Calculated properties

| Compound | Space group | Case | Theory | Remark | Result |
|---|---|---|---|---|---|
| monoclinic hafnium oxide | P2<sub>1</sub>/c | complex of an interstitial Cu atom and substitutional N on the O site (Cu<sub>i</sub>–N<sub>O</sub>), charge 0, on the O site with 4 Hf at 2.14 to 2.25 Å, atom: Hf with 6 O at 2.08 to 2.33 Å, 1 N at 2.17 Å and 1 Cu at 2.56 Å, 2.2 Å from the defect | HSE06 ΔSCF on r²SCAN geometries | such values missed their lab check, which had only other elements; the frozen core may make Hf's shifts 10 to 20% too large | Hf 4f core-level binding energy shift from the defect-free crystal -0.50 eV |
| interface model of monoclinic HfO<sub>2</sub>(001) on a-SiO<sub>2</sub> | - | Hf atom (bonded to 5 O at 1.95 to 2.12 Å; 2.1 Å from the defect's centre; 1.7 Å into the monoclinic HfO2 from the interface) at an O vacancy (charge +2; 0.8 Å into the monoclinic HfO2 from the interface) in a stack | PBEsol ΔSCF on HSE06 geometries | atoms' shifts narrowly missed their lab check; one small model of the interface; the frozen core made Hf's shifts 21% too large in test molecules; not converged with the cell's size | Hf 4f core-level shift (CLS) referenced to the mean binding energy within the m-HfO<sub>2</sub> in the absence of the defect 1.05 eV; initial-state part of the Hf 4f XPS chemical shift, measured from the mean line position within the monoclinic HfO<sub>2</sub> with the defect absent 0.96 eV |
| HfO2 on Si(001) | - | Hf atom (bonded to 5 O at 1.99 to 2.24 Å; 2.1 Å from the defect's centre; 3.0 Å into the amorphous HfO2 from the interface) at an O vacancy (charge 0; 3.2 Å into the amorphous HfO2 from the interface) in a stack | HSE06 ΔSCF | atoms' shifts narrowly missed their lab check; one small model of the interface; the frozen core made Hf's shifts 21% too large in test molecules | defect-induced shift in the Hf 4f binding energy of the same atom -0.72 eV |